First-principles data

chalcopyrite ZnSnSb2 | r2SCAN+rVV10 | magnetic moment 0.00 μ_B/atom
tetragonal ordered AlAs0.5P0.5 [I-42d] | r2SCAN+rVV10 | magnetic moment 0.00 μ_B/atom
orthorhombic Th3Pt [Cmcm] | r2SCAN | magnetic moment 0.00 μ_B/atom
trigonal ZnAl5 [P-3m1] | vdW-DF3-opt2 | magnetic moment 0.00 μ_B/atom
tetragonal Nb9Mo7 [P4/mmm] | r2SCAN | magnetic moment 0.00 μ_B/atom
tetragonal Li2InAlTe4 [I-4] | r2SCAN | magnetic moment 0.00 μ_B/atom
monoclinic Pd13Ge2 [C2/m] | r2SCAN | magnetic moment 0.00 μ_B/atom
monoclinic KCuTe2 [P21/c] | r2SCAN | magnetic moment 0.00 μ_B/atom